Q: What does PBEsol on HSE06 geometries give for a vacancy on the gallium sublattice adjacent to arsenic-site oxygen in zinc blende gallium(III) arsenide (q = 0, S = 1, approx. Cs point group)?
A: The N↑ − N↓ summed over all As atoms is 1.62 electrons, the N↑ − N↓ summed over all Ga atoms is 0.37 electrons and the N↑ − N↓ summed over all O atoms is 0.01 electrons.

Task: estimate the DD-PBE0 on HSE06 geometries result for an interstitial oxygen atom adjacent to silicon-site arsenic in 4H-carborundum in P63mc, #186 (4H, defect at Si(k), charge state 0 with S = 1/2, symmetry close to C1) (remark: this charge is never the stable one; probably depends on the cell's size).
Answer: N↑ − N↓ summed over all As atoms 0.01 electrons, N↑ − N↓ summed over all C atoms 0.30 electrons, N↑ − N↓ summed over all O atoms 0.01 electrons and N↑ − N↓ summed over all Si atoms 0.68 electrons

Task: estimate the r2SCAN on HSE06 geometries result for silicon-site carbon adjacent to silicon-site arsenic in quartz (silicon dioxide) in P3221, #154 (0 charge state, S = 1/2, symmetry close to C1) (remark: this charge is never the stable one).
Answer: N↑ − N↓ summed over all As atoms 0.37 electrons, N↑ − N↓ summed over all C atoms 0.00 electrons, N↑ − N↓ summed over all O atoms 0.63 electrons and N↑ − N↓ summed over all Si atoms 0.01 electrons

Q: What does r2SCAN on HSE06 geometries give for a substitutional arsenic dopant in carbon in Fd-3m, #227 (q = 0, S = 1/2, approximately C_3v symmetry) (remark: the cell is far too small for this state)?
A: The N↑ − N↓ summed over all As atoms is 0.07 electrons and the N↑ − N↓ summed over all C atoms is 0.94 electrons.

Task: estimate the r2SCAN on HSE06 geometries result for an interstitial fluorine atom adjacent to a substitutional arsenic dopant in c-elemental silicon (+1 charge state, S = 1/2, symmetry close to Cs) (remark: this charge is never the stable one; probably depends on the cell's size).
Answer: N↑ − N↓ summed over all As atoms 0.04 electrons, N↑ − N↓ summed over all F atoms 0.02 electrons and N↑ − N↓ summed over all Si atoms 0.93 electrons